First-principles data

DFT-HSE06 run on cubic LiH(110) surface (space group Fm-3m), slab thickness = 11.4 Å finished: ionization potential (IP) = 5.0 eV
DFT-r2SCAN run on Zn4S3O (space group Pm-3m) (remark: doubtful) finished: density of states within about 0.4 eV of the Fermi energy = 0.057 states/eV per atom